Computed values

formula & space group & system & method & calculated band gap E_g [eV] \\
\hline
AuGaTe2 & R-3m & at 1 GPa & PBE+D3 & 0.0 \\